Computed values

When the reaction H2* + F* → HF* + H* on Al-terminated D023-ZrAl3(110) is calculated with optB88-vdW//rev-vdW-DF2 (remark: the same calculation in rev-vdW-DF2 missed its lab check; no saddle was found on the path), the energy of the proposed path's top above the separately adsorbed reactants is 1.63 eV.